Calculated properties

According to r2SCAN, an O atom (bonded to 1 In, 1 Ga and 2 Zn; 3.92 Å from the defect) at interstitial H (charge -1; as a hydroxyl; nearest metals Ga at 2.5 Å, In at 2.8 Å, Zn at 2.8 Å, Zn at 3.2 Å and Ga at 3.3 Å) in In-Ga-Zn oxide (amorphous, 3:1:2 metal atomic ratio) (remark: not checked against measurements; a learned potential made the glass; it may ionize in a larger cell; metals trap two of the electrons, and in HSE06 such forms are almost never as stable as charge +1; without the cell's charged background, about 0.2 eV higher per unit of positive charge; with the core hole its sign may differ) has an initial-state O 1s core-level shift (CLS) from the mean O binding energy in the defect-free film of 0.95 eV and an initial-state contribution to the O 1s binding energy shift, referenced to the same atom with no defect present of -0.01 eV.